Simulation summary

compound  symmetry  system  method  Ag–Ag distance for the most elongated Ag–Ag neighbor pair under 0% shear strain [Å]  Ag–Ag distance for the most elongated Ag–Ag neighbor pair under 1.4% shear strain [Å]  Ag–Ag distance for the most elongated Ag–Ag neighbor pair under 3.5% shear strain [Å]  Ag–Ag distance for the most elongated Ag–Ag neighbor pair under 7% shear strain [Å]  Ag–Ag distance for the most elongated Ag–Ag neighbor pair under 10.5% shear strain [Å]
Ag  Fm-3m  in shear on (001) along [110], other stresses relaxed  r2SCAN  2.903  2.918  2.944  2.992  3.044